| Formula | Method | Remark | Thermochemical onset at 0 K [eV] |
|---|---|---|---|
| SnCl2⁻ + AsH3⁺ ion-pair channel of gas-phase SnCl2(AsH3) under electron impact | PBE0-D3(BJ)//ωB97X-D3(BJ) | not checked against measurements | 8.48 |
| gas-phase dissociative ionization e⁻ + MoCp(NO) → MoCp⁺ + NO + 2 e⁻ | PBE0-D3(BJ)//ωB97X-D3(BJ) | not checked against measurements; a ground state's spin is unsure | 9.29 |